formula; system; functional; remark; isotropic hyperfine coupling A_iso of the ⁷³Ge nucleus [MHz]; ⁷³Ge axial hyperfine parameter b (defined by A∥ = a + 2b) [MHz]
diamond-cubic Ge; C_{i}, at the measured lattice, charge +1, spin 1/2, about C2v symmetry, nucleus: Ge with 4 Ge at 2.43 to 2.45 Å, 3.44 Å from the atom with the most spin, mean of 4 alike; r2SCAN on HSE06 geometries; the isotropic part lacks core polarization; -12.6; -1.68